At the hybrid DFT (HSE06) level, Ga on Ti's site in MgAl2TiO6 (R3) (remark: further charges may be stable) shows a transition level above valence band (+1/0) of 0.36 eV, a transition level below conduction band (+1/0) of 4.88 eV, a transition level above valence band (0/-1) of 0.91 eV and a transition level below conduction band (0/-1) of 4.33 eV.

At the DFT (r2SCAN) level, molybdenum replacing indium in bixbyite In₂O₃ (Ia-3) shows a transition level above valence band (+3/+2) of 1.06 eV and a transition level above valence band (+2/+1) of 1.70 eV.